According to a hydrogen-like model (on r2SCAN+rVV10's band mass), H in an interstitial position in Ta₂NbCl₇ in I4/mmm has an interstitial hydrogen's acceptor level above the valence-band top of 0.20 eV and a defect's deepest level, from the nearer band edge of 0.20 eV.